First-principles data

- BeZnO2 in P3m1, Cd incorporated on the Zn sublattice, 1 out of 9: MACE-MPA-0+D3(BJ) (machine-learned potential) ΔE_sub 1.8 eV